Crystal; Space group; Case; Functional; Average nearest-neighbour interatomic distance [Å]; Distance from tantalum to the closest atom in its first coordination shell [Å]; Distance from Ta to its farthest first-shell neighbor [Å]
TaNbCo2Si2; P-4m2; +1.5% biaxial strain in the (001) plane, other dimensions held; r²SCAN; 2.447; 2.447; 2.447